Computed values

gaseous RhH2Cl⁺, doublet, rearranged, cation of: chlorodihydridorhodium by ωB97X-D3(BJ) (remark: a ground state's spin is unsure) → shortest Rh–H distance 1.648 angstrom, R_Rh–Cl 2.111 angstrom